DFT results

Ta2VRh3Ni6 (C2/m) by DFT-PBEsol → alloy formation enthalpy from the P4/mmm parent compounds VRhNi₂ and TaRhNi₂ 7.515 meV atom⁻¹, Poisson's ratio (Voigt–Reuss–Hill average) 0.289, polycrystalline longitudinal sound velocity 5.951 km/s, polycrystalline shear wave velocity 3.241 km/s, Debye characteristic temperature from elastic data 465.1 K